Simulation summary

HSE06 run on 4H-SiC (P63mc), Cl on C's site next to vanadium (V, which isn't a vacancy) on Si's site, 4H polytype, charge +2, spin 1, on the quasi-cubic site of C and the quasi-cubic site of Si, about C3v symmetry, nucleus: Cl with 3 Si at 2.29 Å and 1 V at 2.35 Å, part of the defect, 2.35 Å from the atom with the most spin (remark: the isotropic part lacks core polarization; in a test radical the isotropic part was over 25% off the all-electron value) finished: isotropic ³⁵Cl hyperfine coupling a = -7.49 MHz, axial ³⁵Cl hyperfine coupling b (A∥ = a + 2b) = -0.62 MHz